First-principles data

MgCu₄P₂ (R3̄m, rhombohedral), uniaxially strained by +1% along [112̄0] by DFT-PBEsol -> density of states N(E) averaged over approximately E_F ± 0.2 eV 0.152 states/eV per atom, strain energy per atom 0.335 meV/atom, uniaxial stress (tension positive) 0.800 GPa
ErSH (P6̄m2, hexagonal) by DFT-PBEsol -> V/N 14.1 Å³ per atom